Mg3WO6 (space group Pa-3)
functional: DFT (r2SCAN)
NN W–O separation: 1.85 Å
NN Mg–O separation: 1.97 Å

ordered Ag3Ga0.25Al0.75 (space group P4/mmm, No. 123)
functional: DFT (r2SCAN)
4d-projected local density of states at the Fermi level per eV per silver atom: 0.053
4s-projected local density of states at the Fermi level per eV per gallium atom: 0.099
4p-projected local density of states at the Fermi level per eV per gallium atom: 0.58
3p-projected local density of states at the Fermi level per eV per aluminum atom: 0.54